Simulation summary

* Cu (copper) (space group #225), I at a vacancy trap site, I coordinated by 12 Cu: RPBE on rescaled r2SCAN geometries (remark: not checked against measurements; the small cell strains the interstitial, raising its energy) interstitial I–vacancy binding energy without zero-point correction (positive = attractive) 3.78 eV, energy released when the vacancy captures an interstitial I atom (positive if exothermic, with r²SCAN zero-point correction) 3.78 eV